r2SCAN meta-GGA predicts that B substituting for Si neighboring C substituting for Si (BSi–CSi) in β-silicon nitride (total magnetic moment 1 μB for q = 0 and 0 μB for q = -1, metastable configuration at q = 0) (remark: the pair isn't bound at some charges; from an extrapolated curve; such values missed their lab check) has a Franck–Condon energy EFC in final charge state 0, from the ground-state geometry of initial charge state -1 of 0.41 eV and a mean number of phonons emitted (Huang–Rhys factor) on relaxing in charge state 0 from the charge -1 geometry of 6.0.
DD-PBE0 on HSE06 geometries predicts that Mn substituting for Ga neighboring P substituting for N (MnGa–PN) in gallium(III) nitride (charge +1, spin 3/2, about Cs symmetry, nucleus: Ga with 3 N at 1.92 to 1.93 Å and 1 P at 2.25 Å, 3.72 Å from the atom with the most spin, mean of 2 alike) (remark: the isotropic part lacks core polarization) has a Fermi contact term for ⁶⁹Ga of 12.7 MHz and an axial hyperfine coupling constant b of ⁶⁹Ga (with A∥ = a + 2b) of 1.55 MHz.
PBEsol on HSE06 geometries predicts that interstitial H (charge +1; 4.9 Å into the amorphous Al2O3 from the interface at the N face (000-1) of Al0.25Ga0.75N; nearest its centre are H at 0.0 Å, O at 1.0 Å and O at 1.6 Å) in a stack of Al2O3 on Al0.25Ga0.75N(0001) (remark: atoms' shifts narrowly missed their lab check; one small model of the interface; the glass has partly ordered) has an initial-state O 1s BE with the defect minus that without it, for one atom 2.6 Å from the defect center of 0.37 eV, a defect-induced ΔEB(O 1s) (initial state, one atom 2.7 Å from the defect center, lower of 2 distinct values there) of 0.37 eV, a defect-induced initial-state O 1s binding-energy shift for one atom 2.7 Å from the defect center (higher-valued of 2 site types at that distance) of 0.60 eV, a defect-induced ΔEB(O 1s) (initial state, one atom 2.9 Å from the defect center, lower of 2 distinct values there) of 0.35 eV, a defect-induced initial-state O 1s binding-energy shift for one atom 2.9 Å from the defect center (higher-valued of 2 site types at that distance) of 0.43 eV and an initial-state Al 2p BE with the defect minus that without it, for one atom 3.0 Å from the defect center of 0.49 eV.
rev-vdW-DF2 gives interstitial O in the subsurface of Si-terminated ZrSi2(021) (axes c < a < b, the most weakly bound atom of an adsorbed layer of 4.9 O atoms/nm² (3 per cell), with the others left on the surface, most stable site 2.58 to 5.16 Å deep) a frozen-host frequency of the lowest-lying of the three vibrational modes of the oxygen atom of 221 cm^-1, a ν_mid(O) (middle of 3 modes, fixed host) of 395 cm^-1 and a frequency ν of the stiffest of the three localized O modes with the host held fixed of 716 cm^-1.
r2SCAN meta-GGA predicts that the recoil ejection of S from the surface of S-modified Mo(110) (7.2 S nm⁻² added to the bare surface) (S atom 0.01 Å below the topmost atom, with 4 S-Mo bonds to the surface, recoil along the outward surface normal, 0.84 nm² cell, 0 K) (remark: this method missed its lab check on differences between elements' cohesive energies) has an unrelaxed binding energy of S (cost of removal as a neutral atom, all atoms fixed) of 5.92 eV.
PBEsol at r2SCAN's lattice predicts that Si substituting for Ge neighboring a H interstitial defect (Si_Ge–H_i) in rutile germania (Cs-symmetric defect, net charge +1) has a d(H–O) at the defect of 1.013 Å, a H···O distance from the defect H atom to the nearest acceptor it points toward of 1.846 Å and an interatomic distance d_Si–O from the defect Si, averaged over 3 adjacent O atoms of 1.755 Å.
harmonic transition-state theory on RPBE//rev-vdW-DF2 predicts that the reaction Ti(C6H6)2* → Ti(cyclo[CCHCHCHCHCH])(C6H6)* + H* on N/Ti-terminated TiN(100) (remark: the barrier may be too low, as DFT didn't follow the whole path) has a log₁₀(k_−1/s⁻¹), reverse step, per site with θ = 1 for each reacting adsorbate, T = 300 °C of 9.9 and a reactive sticking coefficient at 300 °C (log10) of -16.3.
scalar-relativistic r2SCAN gives an isolated pair of neutral Ta and Hg atoms (lowest electronic state found) an energy of the next electron configuration found above the lowest at 1.6 Å separation of 0.93 eV, an energy of the next electron configuration found above the lowest at 1.8 Å separation of 0.55 eV, an energy of the next electron configuration found above the lowest at 2 Å separation of 0.33 eV, an energy of the next electron configuration found above the lowest at 2.2 Å separation of 0.19 eV, an energy of the next electron configuration found above the lowest at 2.4 Å separation of 0.09 eV and an energy of the next electron configuration found above the lowest at 2.8 Å separation of 0.06 eV.